Computed values

Crystal	System	Theory	Remark	Result
amorphous Si3N4 with F and NH surface densities of 4.3 and 4.3 nm⁻², respectively	etch step (*N)SiF3 + FNO(g) → *N(NO) + SiF4(g) (FNO breaking the last Si-N back bond; once the site has reacted with 2 HF), initial d(Si-F) = 1.57, 1.58, 1.58 Å and d(Si-N) = 1.67 Å at the reacting Si, 1.67 Å bond broken, cell area 1.16 nm²	r²SCAN+rVV10	its edge-sharing tetrahedra may be unusually reactive; one patch of a glass that a learned potential made; one site of one small amorphous model; the surface is metastable, as it has a lower form	ZPE correction to the reaction energy (separated reactants → separated products) 0.03 eV
Si(110) with a single hydrogen atom chemisorbed on each first-layer silicon atom	etch step (*Si)(*SiH)2SiH + H(g) → (*SiH)2SiH2 + *Si• (H• breaking the Si-Si back bond), 1.25 nm² surface cell	r²SCAN+rVV10	-	ZPE correction to the reaction energy (separated reactants → product) 0.19 eV
otherwise H-passivated Si(110) surface	reaction Cl* + H* → HCl(g) (recombinative desorption) at two top atoms that surface each other across a trough (Ge-Cl and Ge-H), 1.25 nm² surface cell	r²SCAN+rVV10	-	ΔE_ZPE of the reaction, with the products at infinite separation -0.07 eV
amorphous SiO2 surface with an OH density of 4.1 nm⁻²	reaction O-H* + (O)2SiCl2* → (O)3SiCl* + HCl (later ligand exchange; following O-H* + SiCl4 → O-SiCl3* + HCl and then O-H* + O-SiCl3* → (O)2SiCl2* + HCl; the grafted Si is bonded to two O of the surface), 1.45 nm² surface cell	r²SCAN+rVV10	may be largely strain; one patch of a glass that a learned potential made	ΔE_ZPE of the reaction, with the products at infinite separation -0.13 eV
hydroxylated β-Ga2O3(010), with 5.8 terminal OH and 5.8 bridging OH per nm²	etch step *Ga + *OH + HCl(g) → *Ga-Cl + H2O(g) (HCl turning OH into H2O), 1.37 nm² surface cell	r²SCAN+rVV10	-	ZPE correction to the reaction energy (separated reactants → separated products) 0.05 eV
Hf2Si2O5N2 in the amorphous state	reaction Hf-N + HF → Hf-F + H-N of one molecule with one Hf-N bond, one site picked for a low-lying TS, d(Hf–N) = 2.21 Å, attacked Hf bound to 3 O + 4 N, leaving N to 2 Si + 2 Hf, ∠Hf–N–X = 94°, 94°, 142°	r²SCAN+rVV10	a learned potential made the glass; other bonds change too; the molecule splits at another bond first; the attacked bond doesn't fully break	zero-point vibrational energy correction to the reaction energy (isolated molecule and bare glass as reactants) 0.12 eV
fluorinated monoclinic HfO2(-111), with 18.3 F per nm²	etch step *HfF4 + *O + HF(g) + H2O(g) → *HfF4-F + *O-H + H2O(g) (HF splitting its H-F bond over HfF4 and O, with H2O as the proton's relay), at a site where one Hf atom starts bonded to O at 1.96, O at 1.98, O at 2.22, F at 2.01, F at 2.05, F at 2.14, F at 2.34 Å, 1.31 nm² cell	r²SCAN+rVV10	other bonds change too; the surface is metastable, as it has a lower form	ZPE correction to the reaction energy (separated reactants → separated products) 0.11 eV